DFT results

Within HSE06 on r2SCAN geometries, an O atom (bonded to 1 In and 2 Zn; 2.81 Å from the defect) at an O vacancy holding two H (charge +2; as one H on metal and a hydroxyl; the missing O was bonded to 2 In and 1 Zn; nearest metals In at 1.8 Å, Zn at 2.5 Å, Zn at 2.7 Å, In at 2.8 Å and Zn at 3.2 Å) in In-Ga-Zn oxide (amorphous, 2:1:2 metal atomic ratio) (remark: such values missed their lab check; a learned potential made the glass; the structure isn't a minimum in HSE06; includes a lasting rearrangement of the glass) is found to have a ¹⁷O quadrupole coupling constant (C_Q) of 5.64 MHz.
The reaction Al-N + NH3 → Al-NH2 + H-N of one molecule with one Al-N bond in Al3O3N (amorphous) (at one 1.88 Å bond picked for a low transition state and for a low product, with the attacked Al bonded to 4 O and 1 N, and the leaving N to 4 Al at angles of 89°, 109° and 110° to the bond) was studied in r2SCAN+rVV10 (remark: barely checked against measurements; a learned potential made the glass; other bonds change too; probably about 0.2 eV too low, to judge by coupled cluster on molecules; the search is unsure in glasses with a metal; includes the molecule's move from another atom, where it may react more easily; the attacked bond doesn't fully break), where its reaction barrier measured from the molecule's most stable state beside the bond equals 0.85 eV.
Within r2SCAN+rVV10, a free-standing (100) film of 6 cation layers cut from polar orthorhombic (Pca21) Hf0.5Zr0.5O2 (polar axis c, Hf and Zr in alternate planes, 1×2 cell, bare, doped with 1 Mg for Hf and 1 O vacancy per 51 Å² cell, dopants in the middle layers) (remark: not checked against measurements; the doped film is only metastable) is found to have an average ECN of Mg of 4.8, an average nearest-neighbor bond length of Mg of 2.051 Å, an average atoms-in-molecules (AIM) charge on magnesium of 1.70 e, a shortest Mg–V_O distance of 2.35 Å and a mean per-bond change in bond vector at large distances from the dopants of 0.09 Å.
Within r2SCAN-D4/SMD//B3LYP-D4, the cleavage of the Si–O bond by H3PO4 in water for the Si(OSiH3)F2-OSiH3 cluster model of SiO2 (1 M etchant, 4 more waters treated explicitly, associative channel) (remark: this method missed its lab check; in ωB97M-V/SMD it lies below a neighboring minimum, so is no barrier from that side) is found to have a relative free energy of the second transition structure (H transfer) at 25 °C, with the sum of the isolated reactants set to zero of 36.6 kJ mol⁻¹.
A Ga atom (bonded to 4 O; 3.22 Å from the defect) at an O vacancy holding one H (charge -1; as H on metal; the missing O was bonded to 1 In and 2 Ga; nearest metals Ga at 1.6 Å, Ga at 1.6 Å, In at 2.3 Å, In at 3.4 Å and Ga at 3.6 Å) in amorphous indium gallium oxide with an atomic In:Ga ratio of 1:1 was studied in HSE06 on r2SCAN geometries (remark: such values missed their lab check; a learned potential made the glass; metals trap two of the electrons, and in HSE06 such forms are almost never as stable as charge +1), where its ⁷¹Ga QCC (C_Q) equals 16.5 MHz.
Within r2SCAN ΔSCF on r2SCAN+rVV10 geometries, a C atom (in C6H14NSi; bonded to 3 H and C; one of 4 alike) of reacted SiH3(NiPr2) (split into C6H14NSi (on Ru) and 3 × H (on Ru)) on clean (0001) surface of ruthenium (areal coverage of 0.99 per square nanometer) (remark: not checked against measurements; other products may be lower; the hole is probably overscreened in this small cell; a charge-transfer final state, so the main line may lie higher) is found to have a C 1s binding energy shift with respect to C bound to 3 H and another C in gaseous SiH3(NiPr2) (adsorbate-free surface's work function added) of -0.67 eV.
the reaction cyclo[CH(SiCl)CHCHCHCH]* → (Cp)* + SiCl* on Si-terminated Mo5Si3(110) was studied in harmonic transition-state theory on rev-vdW-DF2 (remark: this method missed its lab check on barriers), where its log10(kf/s⁻¹) at 200 °C equals 5.4, its log10(kf/s⁻¹) at 300 °C equals 6.8, its log10(kf/s⁻¹) at 400 °C equals 7.8 and its 300 °C reverse rate constant per site at unit coverages, log10(k/s⁻¹) equals 9.1.
Within DFT (PBEsol), the ledge along [0-11] characteristic of vicinal planes tilted towards (100) from the (211) face of W (space group Im-3m) (W atom coordinated by 10 atoms within 3.28 Å, non-reconstructed (833) vicinal with single-height steps separating terraces of width 10.0 Å) is found to have a displacement u⊥ from the bulk lattice site (normal to the vicinal plane, positive outwards) of -0.09 Å, a mean bond strain with respect to the bulk crystal of -1.3 % and a centre of the occupied d band (εd − EF) of -2.28 eV.